Computed values

We ran DFT (PBEsol) on the (110) surface of Lu₂CuAl (P4/mmm) and found that its specific surface energy is 1.35 J m-2.
We ran HSE06+D3 on ZnAlAsS (R3m) and found that its net magnetization is 0.00 μB/atom.
We ran r2SCAN+rVV10 on (CH₄)(S₈) (P2) and found that its ρ is 1.72 g/cm^3, its energy relative to competing phases is 17 meV per atom and its cohesive energy of the solid is 3.29 eV/atom.
We ran DFT (r2SCAN) on the (101) surface of zinc peroxide (Pnnm) and found that its valence band maximum below the vacuum level is 5.27 eV.